First-principles data

## chalcopyrite BeGeP2
r2SCAN+rVV10 results
equilibrium crystal shape (ECS) elongation: 1.04
particle flatness (Wulff model): 1
Wulff area ratio A_{hkl}/A_total for the dominant form: 29 %
mean specific surface energy of the Wulff polyhedron: 1.34 J m-2
E_form (5 nm NP): -0.161 eV per atom
sphericity of the equilibrium crystal shape: 0.96

## scheelite-type ZnCaF4
r2SCAN+rVV10 results
equilibrium crystal shape (ECS) elongation: 1
particle flatness (Wulff model): 1.041
Wulff area ratio A_{hkl}/A_total for the dominant form: 37 %
mean specific surface energy of the Wulff polyhedron: 0.75 J m-2
E_form (5 nm NP): -3.367 eV per atom
sphericity of the equilibrium crystal shape: 0.95

## NiC6ON2H4Cl2 in P2/c
r2SCAN+rVV10 results
equilibrium crystal shape (ECS) elongation: 1.26
particle flatness (Wulff model): 1.32
Wulff area ratio A_{hkl}/A_total for the dominant form: 28 %
mean specific surface energy of the Wulff polyhedron: 0.25 J m-2
E_form (5 nm NP): -0.119 eV per atom
sphericity of the equilibrium crystal shape: 0.91

## Hf3GeN in Cmcm
r2SCAN results
equilibrium crystal shape (ECS) elongation: 1.23
particle flatness (Wulff model): 1.03
Wulff area ratio A_{hkl}/A_total for the dominant form: 52.7 %
mean specific surface energy of the Wulff polyhedron: 1.90 J m-2
E_form (5 nm NP): -0.963 eV per atom
sphericity of the equilibrium crystal shape: 0.91

## RbGaSe2 in C2/c
r2SCAN+rVV10 results
equilibrium crystal shape (ECS) elongation: 2.61
particle flatness (Wulff model): 1
Wulff area ratio A_{hkl}/A_total for the dominant form: 44 %
mean specific surface energy of the Wulff polyhedron: 0.25 J m-2
E_form (5 nm NP): -1.035 eV per atom
sphericity of the equilibrium crystal shape: 0.829

## Ruddlesden-Popper Fe2Sr3O6 in I4/mmm
r2SCAN+rVV10 results
equilibrium crystal shape (ECS) elongation: 1
particle flatness (Wulff model): 1.16
Wulff area ratio A_{hkl}/A_total for the dominant form: 34 %
mean specific surface energy of the Wulff polyhedron: 1.07 J m-2
E_form (5 nm NP): -2.459 eV per atom
sphericity of the equilibrium crystal shape: 0.91

## Sc6SbSe4 in Cmcm
r2SCAN+rVV10 results
equilibrium crystal shape (ECS) elongation: 1.2
particle flatness (Wulff model): 1.014
Wulff area ratio A_{hkl}/A_total for the dominant form: 49 %
mean specific surface energy of the Wulff polyhedron: 0.89 J m-2
E_form (5 nm NP): -1.404 eV per atom
sphericity of the equilibrium crystal shape: 0.88

## V4Zn5 in I4/mmm
r2SCAN results
equilibrium crystal shape (ECS) elongation: 1.08
particle flatness (Wulff model): 1
Wulff area ratio A_{hkl}/A_total for the dominant form: 30 %
mean specific surface energy of the Wulff polyhedron: 1.80 J m-2
E_form (5 nm NP): 0.110 eV per atom
sphericity of the equilibrium crystal shape: 0.95